MgHg(SeO₄)₂ (space group #12)
functional: r2SCAN+SOC
r²SCAN bandgap including SOC: 2.54 eV

Sc₂O₂Se (space group #139)
functional: r2SCAN+SOC
r²SCAN bandgap including SOC: 1.54 eV